{"formula": "ZnCuAs", "sg": "No. 186", "xc": "RPA@r²SCAN", "remark": "doubtful: it includes the strain energy of another functional's geometry", "E_form [eV atom⁻¹]": -0.1}
{"formula": "xenon", "sg": "No. 194", "experiment": "Xe (fcc, Fm-3m): band gap 9.3 eV", "xc": "LDA (VWN)", "theoretical direct gap Eg,dir [eV]": 5.811}